First-principles data

C12H15ClN2OS in #2 by r²SCAN+rVV10 -> d_NN(C–S) 1.77 Å
SrPd2Sn2 in #139 by DFT (r2SCAN) -> d_NN(Pd–Sn) 2.65 Å, d_NN(Sr–Pd) 3.58 Å
β′-Eu2Mo3O12 by DFT (r2SCAN) -> d_NN(Mo–O) 1.75 Å, d_NN(Eu–O) 2.28 Å
AgPdTe4 in #12 by r²SCAN+rVV10 -> d_NN(Pd–Te) 2.66 Å, d_NN(Ag–Te) 2.76 Å
V6W2Al in #12 by DFT (r2SCAN) -> V–V nearest-neighbor distance 2.54 Å, d_NN(V–W) 2.60 Å, d_NN(V–Al) 2.67 Å
Pb2MnI6 in #162 by r²SCAN+U+rVV10 -> d_NN(Mn–I) 2.95 Å, d_NN(Pb–I) 3.22 Å
V3Mo8 in #12 by DFT (r2SCAN) -> d_NN(V–Mo) 2.67 Å, Mo–Mo nearest-neighbor distance 2.69 Å
La2ScCo9 in R-3m by DFT (r2SCAN) -> Co–Co nearest-neighbor distance 2.31 Å, d_NN(Sc–Co) 2.90 Å, d_NN(La–Co) 2.96 Å
ScZr2Co2 in #127 by DFT (r2SCAN) -> d_NN(Zr–Co) 2.71 Å, d_NN(Sc–Co) 2.88 Å
SrLaRhO4 in I4mm by DFT (r2SCAN) -> d_NN(Rh–O) 1.99 Å, d_NN(La–O) 2.32 Å, d_NN(Sr–O) 2.42 Å
ZnPSeS2 in C2/m by r²SCAN+rVV10 -> d_NN(P–S) 2.03 Å, d_NN(P–Se) 2.19 Å, d_NN(Zn–S) 2.55 Å
K4HBrCl2 in P2/m by r²SCAN+rVV10 -> d_NN(K–H) 3.03 Å, d_NN(K–Cl) 3.07 Å, d_NN(K–Br) 3.17 Å
LaPtAg2 in #63 by DFT (r2SCAN) -> d_NN(Pt–Ag) 2.81 Å, d_NN(La–Pt) 2.91 Å
Ca6AgIn5 in #10 by DFT (r2SCAN) -> d_NN(Ca–Ag) 3.25 Å, d_NN(Ca–In) 3.27 Å
TiNi6Sn in #123 by DFT (r2SCAN) -> Ni–Ni nearest-neighbor distance 2.51 Å, d_NN(Ti–Ni) 2.51 Å, d_NN(Ni–Sn) 2.57 Å
Ti2Rh2Cu2InAl in P-4m2 by DFT (r2SCAN) -> d_NN(Rh–Al) 2.59 Å, d_NN(Ti–Rh) 2.59 Å, d_NN(Ti–Cu) 2.60 Å, d_NN(Cu–In) 2.73 Å
FrNpSe3 in Pm-3m by r²SCAN+rVV10 -> d_NN(Np–Se) 2.75 Å, d_NN(Fr–Se) 3.89 Å
Ag4Au4Ge in #139 by DFT (r2SCAN) -> d_NN(Au–Ge) 2.85 Å, Ag–Ag nearest-neighbor distance 2.87 Å
LiLa2InS5 in #36 by DFT (r2SCAN) -> d_NN(Li–S) 2.33 Å, d_NN(In–S) 2.45 Å, d_NN(La–S) 2.94 Å
CsReCl6 in #148 by r²SCAN+rVV10 -> d_NN(Re–Cl) 2.32 Å, d_NN(Cs–Cl) 3.58 Å
FrCmPo2 in #166 by r²SCAN+rVV10 -> shortest Cm–Po bond length 3.24 Å, d_NN(Fr–Po) 3.92 Å
Mn3Te2Se4 in #156 by r²SCAN+rVV10 -> d_NN(Mn–Se) 2.49 Å, d_NN(Mn–Te) 2.69 Å
C14H15NO2S in #2 by r²SCAN+rVV10 -> d_NN(H–N) 1.02 Å, d_NN(C–H) 1.08 Å, C–C nearest-neighbor distance 1.39 Å, d_NN(O–S) 1.43 Å
Cs4TlF5 in #79 by DFT (r2SCAN) -> d_NN(Tl–F) 2.37 Å, d_NN(Cs–F) 2.95 Å
alfredopetrovite (Al2(SeO3)3·6H2O) by r²SCAN+rVV10 -> d_NN(H–O) 0.99 Å, d_NN(Se–O) 1.67 Å, d_NN(Al–O) 1.89 Å
Ba2Sr4As3O2 in #139 by r²SCAN+rVV10 -> d_NN(Sr–O) 2.50 Å, d_NN(Ba–O) 2.51 Å, d_NN(Sr–As) 3.20 Å
C10H8Br4Cu2S8 in #14 by r²SCAN+rVV10 -> d_NN(C–H) 1.09 Å, C–C nearest-neighbor distance 1.38 Å, d_NN(C–S) 1.71 Å, d_NN(Cu–S) 2.29 Å, d_NN(Cu–Br) 2.37 Å
MgNi2Sn in #194 by DFT (r2SCAN) -> Ni–Ni nearest-neighbor distance 2.42 Å, d_NN(Mg–Ni) 2.55 Å, d_NN(Ni–Sn) 2.57 Å
Nb2Se3 in #12 by r²SCAN+rVV10 -> d_NN(Nb–Se) 2.57 Å
C26H34Ag2N10O6 in #2 by r²SCAN+rVV10 -> d_NN(Ag–O) 2.27 Å
Rb2DyYSe4 in #10 by r²SCAN+rVV10 -> d_NN(Dy–Se) 2.88 Å, d_NN(Y–Se) 2.88 Å, d_NN(Rb–Se) 3.40 Å
RbZnRhF6 in #74 by DFT (r2SCAN) -> d_NN(Zn–F) 1.95 Å, d_NN(Rh–F) 1.97 Å, d_NN(Rb–F) 2.96 Å